## orthorhombic Ba2AsF (space group No. 61)
HSE06+D3 results
calculated least direct gap: 2.10 eV
calculated band gap with spin-orbit coupling: 1.97 eV
density: 5.27 g/cm³
energy above competing phases: 19 meV/atom

## monoclinic Pr3RhTe4 (space group No. 9)
HSE06 results
remark: 4f levels left out
calculated least direct gap: 0.99 eV
calculated band gap with spin-orbit coupling: 0.94 eV